First-principles data

Compound	Space group	System	Theory	Result	measured
SiGe	P3m1	-	PET-MAD-S 1.6 (machine-learned potential)	heat of formation 0.0 eV/atom	-
BiCuSeO	P4/nmm	external pressure of 7.5 GPa	PET-OMat-S (machine-learned potential)	atomic volume 16 Å³ per atom	-
BaSrHfSnO6	Pmmm	[010] axis strained uniaxially by +0.8%	r²SCAN+SOC	E_strain 0.699 meV atom⁻¹; σ (uniaxial, tension positive) 2.008 GPa	-
Fe	I4/mmm	under +2.25% shear between [100] and [001]	SCAN	DOS near EF (about ±0.4 eV) 1.060 states/eV per atom; maximum local spin moment 2.182 μ_B	unstrained Fe (fcc, Fm-3m): ordered moment = 0.7 μB (for Fe, metastable fcc phase)